First-principles data

We ran r2SCAN+U on PbV2O7 (R-3, rhombohedral) and found that its calculated bandgap is 2.8 eV.
We ran PET-MAD on the (001) surface of Ca2SmRh2 (C2/m) and found that its adsorption energy of intact N2 from a machine-learned potential, with geometries optimized by the same potential is -0.56 eV.
We ran DFT-PBE on the (100) facet of YScAg2 (Fm-3m, cubic) and found that its γ_surf is 1.2 J m-2.
When Hg4Se3S5O28 (P1, triclinic) is calculated with DD-RSH-CAM, the calculated DD-RSH-CAM band gap is 6.34 eV.
We ran DFT-r2SCAN on the (110) facet of NaHf4SiSb2 (I4/mcm, tetragonal) (alt. termination) and found that its γ_surf is 1.0 J m-2.
We ran r2SCAN+rVV10 on NaAg2TaS4 (Fmm2, orthorhombic) and found that its formation enthalpy is -0.8 eV/atom.
We ran DFT-HSE06 on Sr2CdAs2 (Cmc21) and found that its calculated smallest valence-to-conduction band separation at the same k-point is 1.20 eV.
We ran DFT-r2SCAN on the (331) facet of Li2AuSn (F-43m, cubic) and found that its γ_surf is 0.7 J m-2.